Simulation summary

SrNb$_2$Si$_4$O$_{14}$ [Pc] | HSE06 | theoretical electronic band gap: 5.40 eV